Simulation summary

Crystal; System; Functional; Remark; ¹¹⁵In Fermi contact hyperfine coupling [MHz]; Smallest-magnitude principal value of the ¹¹⁵In hyperfine tensor [MHz]; ¹¹⁵In hyperfine coupling tensor principal component (intermediate in magnitude) [MHz]; Principal value of A(¹¹⁵In) with the largest magnitude [MHz]
amorphous InGaZnO4 of low density (5.53 g/cm³); "In atom (neighbours O at 2.14, 2.16, 2.18, 2.22 and 2.31 Å; nearest metal Ga at 3.11 Å; 2.08 Å from the defect) at an O vacancy (charge +1; the missing O was bonded to 2 In and 1 Zn; nearest metals In at 2.1 Å, In at 2.1 Å, Zn at 2.7 Å, Zn at 3.6 Å and Zn at 3.7 Å)"; r2SCAN; "not checked against measurements; a learned potential made the glass; it may ionize in a larger cell; this method's Ga and In couplings were 30 to 70% too small in two measured radicals; the isotropic part lacks core polarization; this form is never the stable one in HSE06"; 1537; 1497; 1500; 1612
a-In–Ga–Zn–O with cation ratio In:Ga:Zn = 3:2:1; "In atom (neighbours O at 2.06, 2.11, 2.12, 2.13, 2.40 and 2.47 Å; nearest metal In at 3.11 Å; 4.9 Å from the defect) at an O vacancy (charge +1; the missing O was bonded to 2 In and 2 Ga; nearest metals Ga at 1.8 Å, Ga at 1.9 Å, In at 2.2 Å, In at 2.4 Å and Ga at 3.5 Å)"; LAK on r2SCAN geometries; "not checked against measurements; a learned potential made the glass; the isotropic part lacks core polarization; this form is never the stable one in HSE06"; 102; 95.0; 96.0; 113
a-In–Ga–Zn–O with cation ratio In:Ga:Zn = 2:3:1; "In atom (neighbours O at 2.11, 2.23, 2.23, 2.26, 2.29 and 2.33 Å; nearest metal Zn at 3.18 Å; 4.82 Å from the defect) at an O vacancy (charge +1; the missing O was bonded to 2 In and 2 Ga; nearest metals Ga at 1.9 Å, In at 2.0 Å, In at 2.6 Å, Ga at 2.7 Å and Zn at 3.0 Å)"; HSE06 on r2SCAN geometries; "not checked against measurements; a learned potential made the glass; this method's Ga and In couplings were 30 to 70% too small in two measured radicals; the isotropic part lacks core polarization; this form is never the stable one in HSE06"; 27.9; 26.7; 27.0; 29.8
amorphous In-Ga oxide (In:Ga = 2:1); "In atom (neighbours O at 2.04, 2.07, 2.16, 2.19 and 2.28 Å; nearest metal In at 3.07 Å; 2.52 Å from the defect) at an O vacancy (charge +1; the missing O was bonded to 2 In and 2 Ga; nearest metals Ga at 1.8 Å, In at 2.5 Å, Ga at 2.6 Å, In at 2.8 Å and Ga at 3.4 Å)"; LAK on r2SCAN geometries; "not checked against measurements; a learned potential made the glass; it may ionize in a larger cell; the isotropic part lacks core polarization; this form is never the stable one in HSE06"; 152; 138; 141; 178
amorphous InGaO_x (In/Ga = 3/1); "In atom (neighbours O at 2.02, 2.10, 2.20, 2.21 and 2.26 Å; nearest metal Ga at 3.16 Å; 2.41 Å from the defect) at an O vacancy (charge +1; the missing O was bonded to 3 In and 1 Ga; nearest metals Ga at 1.9 Å, In at 2.1 Å, In at 2.4 Å, In at 2.5 Å and In at 3.7 Å)"; LAK on r2SCAN geometries; "not checked against measurements; a learned potential made the glass; the isotropic part lacks core polarization; this form is never the stable one in HSE06"; 32.4; 27.7; 29.6; 39.9
a-In–Ga–Zn–O with cation ratio In:Ga:Zn = 1:1:2; "In atom (neighbours O at 2.07, 2.13, 2.14, 2.18 and 2.21 Å; nearest metal In at 3.05 Å; 4.52 Å from the defect) at an O vacancy (charge +1; the missing O was bonded to 2 In and 2 Zn; nearest metals Zn at 2.0 Å, In at 2.1 Å, In at 2.3 Å, Zn at 2.4 Å and In at 3.2 Å)"; HSE06 on r2SCAN geometries; "not checked against measurements; a learned potential made the glass; this method's Ga and In couplings were 30 to 70% too small in two measured radicals; the isotropic part lacks core polarization; this form is never the stable one in HSE06"; 109; 106; 107; 113
amorphous InZnO_x (In/Zn = 1/1); "In atom (neighbours O at 2.05, 2.08, 2.14, 2.19 and 2.29 Å; nearest metal Zn at 2.97 Å; 2.9 Å from the defect) at interstitial H (charge 0; as H on metal; nearest metals Zn at 1.8 Å, Zn at 1.8 Å, In at 2.9 Å, In at 3.0 Å and Zn at 3.2 Å)"; LAK on r2SCAN geometries; "a learned potential made the glass; the structure isn't a minimum in HSE06; the isotropic part lacks core polarization; this form is never the stable one in HSE06"; -56.0; -53.7; -54.9; -59.3
amorphous InGaO_x (In/Ga = 1/1); "In atom (neighbours O at 2.02, 2.07 and 2.16 Å; nearest metal In at 3.12 Å; 2.83 Å from the defect) with the most spin in its sphere at interstitial H (charge 0; as a hydroxyl; nearest metals Ga at 2.4 Å, Ga at 2.6 Å, In at 2.7 Å, In at 2.8 Å and Ga at 2.8 Å)"; LAK on r2SCAN geometries; "not checked against measurements; a learned potential made the glass; the isotropic part lacks core polarization; this form is never the stable one in HSE06"; 4836; 4714; 4719; 5074
a-In–Ga–Zn–O with cation ratio In:Ga:Zn = 1:1:4; "In atom (neighbours O at 2.11, 2.11, 2.12, 2.14 and 2.17 Å; nearest metal In at 3.15 Å; 3.03 Å from the defect) at an O vacancy (charge +1; the missing O was bonded to 1 In and 2 Zn; nearest metals Zn at 1.8 Å, In at 1.9 Å, Zn at 1.9 Å, Zn at 2.9 Å and In at 3.0 Å)"; r2SCAN; "not checked against measurements; a learned potential made the glass; this method's Ga and In couplings were 30 to 70% too small in two measured radicals; the isotropic part lacks core polarization; this form is never the stable one in HSE06"; -22.1; -21.4; -22.1; -22.7
a-In–Ga–Zn–O with cation ratio In:Ga:Zn = 2:1:2; "In atom (neighbours O at 2.05, 2.13, 2.20 and 2.23 Å; nearest metal Zn at 2.82 Å; 2.13 Å from the defect) with the most spin in its sphere at an O vacancy holding one H (charge 0; as H on metal; the missing O was bonded to 2 In and 1 Zn; nearest metals Zn at 1.8 Å, In at 2.1 Å, In at 2.4 Å, Zn at 2.9 Å and Ga at 3.6 Å)"; r2SCAN; "not checked against measurements; a learned potential made the glass; this method's Ga and In couplings were 30 to 70% too small in two measured radicals; the isotropic part lacks core polarization; this form is never the stable one in HSE06"; 2939; 2848; 2852; 3117
a-In–Ga–Zn–O with cation ratio In:Ga:Zn = 4:1:1; "In atom (neighbours O at 2.05, 2.07, 2.12 and 2.26 Å; nearest metal Ga at 3.07 Å; 2.07 Å from the defect) at an O vacancy (charge +1; the missing O was bonded to 4 In; nearest metals In at 1.8 Å, In at 2.1 Å, In at 2.2 Å, In at 2.6 Å and In at 3.6 Å)"; LAK on r2SCAN geometries; "not checked against measurements; a learned potential made the glass; the isotropic part lacks core polarization; this form is never the stable one in HSE06"; 596; 554; 556; 677
amorphous InZnO_x (In/Zn = 1/5); "In atom (neighbours O at 2.04, 2.09, 2.11, 2.26 and 2.28 Å; nearest metal Zn at 3.05 Å; 4.78 Å from the defect) at an O vacancy holding two H (charge +1; as two H on metals; the missing O was bonded to 4 Zn; nearest metals Zn at 1.8 Å, Zn at 1.9 Å, Zn at 2.3 Å, Zn at 2.4 Å and Zn at 3.1 Å)"; r2SCAN; "a learned potential made the glass; the structure isn't a minimum in HSE06; this method's Ga and In couplings were 30 to 70% too small in two measured radicals; the isotropic part lacks core polarization; this form is never the stable one in HSE06"; -44.7; -42.8; -45.3; -46.1
a-In–Ga–Zn–O with cation ratio In:Ga:Zn = 4:2:3; "In atom (neighbours O at 2.02, 2.10, 2.16, 2.18 and 2.20 Å; nearest metal Ga at 3.04 Å; 3.14 Å from the defect) at interstitial H (charge 0; as H on metal; nearest metals Zn at 1.8 Å, Ga at 2.6 Å, Zn at 2.8 Å, In at 2.8 Å and In at 3.1 Å)"; r2SCAN; "a learned potential made the glass; the structure isn't a minimum in HSE06; this method's Ga and In couplings were 30 to 70% too small in two measured radicals; the isotropic part lacks core polarization; this form is never the stable one in HSE06"; -29.9; -29.2; -29.4; -31.0
amorphous InZnO_x (In/Zn = 1/2); "In atom (neighbours O at 2.09, 2.12, 2.13, 2.15 and 2.18 Å; nearest metal Zn at 3.03 Å; 6.41 Å from the defect) at an O vacancy holding one H (charge 0; as H on metal; the missing O was bonded to 1 In and 2 Zn; nearest metals Zn at 1.8 Å, Zn at 2.0 Å, In at 2.1 Å, In at 3.2 Å and Zn at 3.3 Å)"; r2SCAN; "not checked against measurements; a learned potential made the glass; it may ionize in a larger cell; this method's Ga and In couplings were 30 to 70% too small in two measured radicals; the isotropic part lacks core polarization; this form is never the stable one in HSE06"; 149; 147; 147; 153
amorphous In-Ga-Zn oxide (In:Ga:Zn = 3:1:1); "In atom (neighbours O at 2.02, 2.07, 2.18 and 2.42 Å; nearest metal In at 3.15 Å; 2.07 Å from the defect) with the most spin in its sphere at an O vacancy (charge +1; the missing O was bonded to 4 In; nearest metals In at 1.9 Å, In at 2.1 Å, In at 2.3 Å, In at 2.8 Å and Zn at 3.8 Å)"; HSE06 on r2SCAN geometries; "not checked against measurements; a learned potential made the glass; the structure isn't a minimum in HSE06; this method's Ga and In couplings were 30 to 70% too small in two measured radicals; the isotropic part lacks core polarization; this form is never the stable one in HSE06"; 2124; 2049; 2052; 2271
a-In–Ga–Zn–O with cation ratio In:Ga:Zn = 10:1:1; "In atom (neighbours O at 2.13, 2.14, 2.16, 2.23 and 2.23 Å; nearest metal Zn at 3.09 Å; 2.7 Å from the defect) at an O vacancy (charge +1; the missing O was bonded to 4 In; nearest metals In at 2.2 Å, In at 2.3 Å, In at 2.4 Å and In at 2.7 Å)"; HSE06 on r2SCAN geometries; "not checked against measurements; a learned potential made the glass; it may ionize in a larger cell; this method's Ga and In couplings were 30 to 70% too small in two measured radicals; the isotropic part lacks core polarization; this form is never the stable one in HSE06"; 298; 296; 297; 300
a-In–Ga–Zn–O with cation ratio In:Ga:Zn = 3:1:2; "In atom (neighbours O at 2.11, 2.14, 2.15, 2.18 and 2.20 Å; nearest metal In at 3.13 Å; 2.02 Å from the defect) at an O vacancy (charge +1; the missing O was bonded to 3 In; nearest metals In at 2.0 Å, In at 2.0 Å, In at 2.2 Å, Ga at 3.5 Å and Zn at 3.7 Å)"; LAK on r2SCAN geometries; "not checked against measurements; a learned potential made the glass; the isotropic part lacks core polarization; this form is never the stable one in HSE06"; 721; 683; 687; 794
a-In–Ga–Zn–O with cation ratio In:Ga:Zn = 2:1:1; "In atom (neighbours O at 2.13, 2.16, 2.16, 2.19, 2.22 and 2.27 Å; nearest metal In at 3.08 Å; 3.82 Å from the defect) at an O vacancy (charge +1; the missing O was bonded to 2 In and 2 Zn; nearest metals Zn at 2.2 Å, In at 2.2 Å, In at 2.3 Å, Zn at 2.5 Å and Zn at 3.5 Å)"; LAK on r2SCAN geometries; "not checked against measurements; a learned potential made the glass; it may ionize in a larger cell; the isotropic part lacks core polarization; this form is never the stable one in HSE06"; 73.0; 73.0; 73.0; 73.0
amorphous In-Ga oxide (In:Ga = 1:2); "In atom (neighbours O at 2.04, 2.09, 2.17, 2.17 and 2.25 Å; nearest metal Ga at 3.14 Å; 4.07 Å from the defect) at interstitial H (charge 0; as H on metal; nearest metals Ga at 2.0 Å, Ga at 2.7 Å, Ga at 2.8 Å, Ga at 3.0 Å and Ga at 3.1 Å)"; r2SCAN; "a learned potential made the glass; this method's Ga and In couplings were 30 to 70% too small in two measured radicals; the isotropic part lacks core polarization; this form is never the stable one in HSE06"; 50.7; 48.6; 49.0; 54.5
a-In–Ga–Zn–O with cation ratio In:Ga:Zn = 1:2:1; "In atom (neighbours O at 2.15, 2.16, 2.19, 2.22, 2.27 and 2.29 Å; nearest metal Ga at 2.99 Å; 7.05 Å from the defect) at an O vacancy holding one H (charge 0; as H on metal; the missing O was bonded to 1 In and 2 Ga; nearest metals Ga at 1.9 Å, Ga at 1.9 Å, Zn at 3.0 Å, Ga at 3.1 Å and Ga at 3.2 Å)"; LAK on r2SCAN geometries; "not checked against measurements; a learned potential made the glass; the isotropic part lacks core polarization; this form is never the stable one in HSE06"; 151; 147; 148; 159
a-In–Ga–Zn–O with cation ratio In:Ga:Zn = 1:3:2; "In atom (neighbours O at 1.98, 2.07, 2.11 and 2.11 Å; nearest metal Zn at 3.07 Å; 2.64 Å from the defect) at an O vacancy (charge +1; the missing O was bonded to 1 In, 1 Ga and 2 Zn; nearest metals Ga at 1.6 Å, Zn at 1.8 Å, In at 2.6 Å, Zn at 2.8 Å and Ga at 3.4 Å)"; HSE06 on r2SCAN geometries; "not checked against measurements; a learned potential made the glass; this method's Ga and In couplings were 30 to 70% too small in two measured radicals; the isotropic part lacks core polarization; this form is never the stable one in HSE06"; -28.7; -26.2; -29.6; -30.2
a-In–Ga–Zn–O with cation ratio In:Ga:Zn = 5:1:6; "In atom (neighbours O at 2.01, 2.06, 2.19, 2.20 and 2.40 Å; nearest metal In at 3.17 Å; 3.94 Å from the defect) at an O vacancy holding two H (charge +1; as one H on metal and a hydroxyl; the missing O was bonded to 2 In and 1 Ga; nearest metals Ga at 1.9 Å, In at 2.4 Å, In at 2.5 Å, Zn at 3.2 Å and Zn at 3.7 Å)"; HSE06 on r2SCAN geometries; "not checked against measurements; a learned potential made the glass; this method's Ga and In couplings were 30 to 70% too small in two measured radicals; the isotropic part lacks core polarization; this form is never the stable one in HSE06"; 77.5; 75.3; 75.9; 81.2